Computed values

## Sn3Si4Ge (R3)
DFT (LDA) results
remark: doubtful: it includes the strain energy of another functional's geometry
energy of mixing from Sn3Ge5 and Sn3Si5 in the R3 structure: 11.05 meV/atom

## triclinic ordered Sn₀.₃₇₅Si₀.₃₇₅Ge₀.₂₅ (P1)
DFT (LDA) results
remark: doubtful: it includes the strain energy of another functional's geometry
energy of mixing from Sn3Ge5 and Sn3Si5 in the R3 structure: 8.009 meV/atom